{"compound": "α-cristobalite-like CO2", "system": "(1 0 0) slab, 6.1 Å thick film", "method": "PBEsol", "remark": "doubtful: it includes the strain energy of another functional's geometry", "specific surface energy [J m-2]": -0.4}
{"compound": "Ti4CN", "space_group": "I-4m2", "system": "(100) surface, 6.2 Å film", "method": "PBEsol", "specific surface energy [J m-2]": 2.1}
{"compound": "Sn2SSe", "space_group": "R-3m", "system": "(11-20) surface, 8.3 Å film", "method": "MS2", "remark": "doubtful: it includes the strain energy of another functional's geometry", "specific surface energy [J m-2]": 0.2}
{"compound": "Mo-Al compound MoAl5", "space_group": "P6322, no. 182", "system": "(10-10) slab, 4.2 Å thick film", "method": "r2SCAN", "specific surface energy [J m-2]": 2.0}
{"compound": "TiNb", "space_group": "Cmmm", "system": "(100) surface, 4.9 Å film", "method": "SevenNet-0 (machine-learned potential)", "specific surface energy [J m-2]": 2.1}
{"compound": "In2NP", "space_group": "Pmn21, no. 31", "system": "(1 0 0) slab, 3.8 Å thick film", "method": "PBEsol", "specific surface energy [J m-2]": 0.7}
{"compound": "Nb2Cr2CN", "space_group": "P4mm, no. 99", "system": "(1 1 0) slab, 6.4 Å thick film", "method": "r2SCAN", "specific surface energy [J m-2]": 2.0}
{"compound": "zinc oxide (ZnO)", "space_group": "F-43m, no. 216", "system": "(1 1 0) slab, 6.5 Å thick film", "method": "PBE+D3(BJ)+U", "remark": "doubtful: it includes the strain energy of another functional's geometry", "specific surface energy [J m-2]": 1.2}
{"compound": "C49 TiSi2", "space_group": "Cmcm", "system": "(001) surface, 3.6 Å film", "method": "r2SCAN+rVV10", "remark": "doubtful: it includes the strain energy of another functional's geometry", "specific surface energy [J m-2]": 2.0}
{"compound": "orthorhombic Cd2SnO4", "system": "(0 1 0) slab, 10.0 Å thick film", "method": "LDA", "remark": "doubtful: it includes the strain energy of another functional's geometry", "specific surface energy [J m-2]": 1.1}
{"compound": "lanthanum ruthenium phosphide (LaRu2P2)", "space_group": "I4/mmm, no. 139", "system": "(1 0 1) slab, 7.6 Å thick film", "method": "PBE", "remark": "doubtful: the cells may differ in a second way, such as a distortion that only some of them made, so their differences needn't come from the stated change", "specific surface energy [J m-2]": 1.5}
{"compound": "rock salt BaSe", "space_group": "Fm-3m, no. 225", "system": "(1 1 0) slab, 9.4 Å thick film", "method": "PBE+D3", "remark": "doubtful: it includes the strain energy of another functional's geometry", "specific surface energy [J m-2]": 0.7}
{"compound": "Li-Cr-Ru compound LiCrRu2", "space_group": "Fm-3m, no. 225", "system": "(1 1 0) slab, 10.3 Å thick film", "method": "r2SCAN", "remark": "doubtful: it includes the strain energy of another functional's geometry", "specific surface energy [J m-2]": 2.3}
{"compound": "AlB3N4", "space_group": "P3m1, no. 156", "system": "(11-20) slab, 6.8 Å thick film", "method": "PBE", "specific surface energy [J m-2]": 0.8}
{"compound": "vacancy-ordered double perovskite Cs2TeI6", "system": "(1 1 1) slab, 20.1 Å thick film", "method": "SCAN", "remark": "doubtful: it includes the strain energy of another functional's geometry", "specific surface energy [J m-2]": 0.1}
{"compound": "SiO2", "space_group": "C2221, no. 20", "system": "(1 1 0) slab, 8.8 Å thick film", "method": "PBEsol", "remark": "doubtful: it includes the strain energy of another functional's geometry", "specific surface energy [J m-2]": 1.6, "experimental value": "SiO2 (phase not stated): mean surface energy 0.2577 J/m² (powder, filler surface in air, sum of dispersion and polar components, gravimetric wetting measurement)"}
{"compound": "InGaSb2", "space_group": "P3m1", "system": "(11-20) surface, 6.8 Å film", "method": "PBEsol+D3", "specific surface energy [J m-2]": 0.6}
{"compound": "CSi3", "space_group": "P3m1", "system": "(11-20) surface, 8.5 Å film", "method": "MEAM (force field)", "specific surface energy [J m-2]": 1.8}
{"compound": "rock salt CaO", "system": "(0 0 1) slab, 14.3 Å thick film", "method": "SevenNet-0 (machine-learned potential)", "specific surface energy [J m-2]": 0.6, "experimental value": "CaO (Fm-3m): mean surface energy 1.3 J/m²"}
{"compound": "W2Mo", "space_group": "I4/mmm", "system": "(001) surface, 9.4 Å film", "method": "PET-OMat-S (machine-learned potential)", "specific surface energy [J m-2]": 3.9}
{"compound": "B20 CoGe", "system": "(0 0 1) slab, 6.9 Å thick film", "method": "SevenNet-0 (machine-learned potential)", "specific surface energy [J m-2]": 1.0}
{"compound": "magnesium indium aluminum oxide (MgInAlO4)", "space_group": "R3m, no. 160", "system": "(11-20) slab, 8.2 Å thick film", "method": "PBEsol", "specific surface energy [J m-2]": 1.3}
{"compound": "inverse Heusler Fe2NiSi", "system": "(1 1 0) slab, 7.9 Å thick film", "method": "SevenNet-l3i5 (machine-learned potential)", "specific surface energy [J m-2]": 1.3}
{"compound": "Si5C2Ge3", "space_group": "Cm", "system": "(010) surface, 3.5 Å film", "method": "r2SCAN", "remark": "doubtful: it includes the strain energy of another functional's geometry", "specific surface energy [J m-2]": 0.7}